First-principles data

| Compound | Symmetry | System | Method | Result |
|---|---|---|---|---|
| CdZn2TeSe2 | Cc | light: lamp, lifetime: 1, gap: HSE06, bands: semilocal | a photovoltaic cell's simulation (drift-diffusion, with HSE06's gap and AMSET on r²SCAN's bands) | η_cell under lamp irradiation 30.5 %; open-circuit voltage under lamp illumination 0.86 V; short-circuit current density J_sc normalized to lamp irradiance 454 mA/W; FF (lamp illumination) 78 % |
| ordered In0.125Ga0.875As | F-43m | - | a photovoltaic cell's simulation (drift-diffusion, with HSE06's gap and AMSET on r²SCAN's bands) | η_cell under lamp irradiation 2.5 %; FF (lamp illumination) 43 %; short-circuit current density J_sc normalized to lamp irradiance 431 mA/W; open-circuit voltage under lamp illumination 0.13 V |
| Ga7Al4As11 | Imm2 | light: lamp, lifetime: 1, gap: HSE06, bands: semilocal | a photovoltaic cell's simulation (drift-diffusion, with HSE06's gap and AMSET on r²SCAN's bands) | η_cell under lamp irradiation 31.3 %; open-circuit voltage under lamp illumination 0.84 V; short-circuit current density J_sc normalized to lamp irradiance 471 mA/W; FF (lamp illumination) 79 % |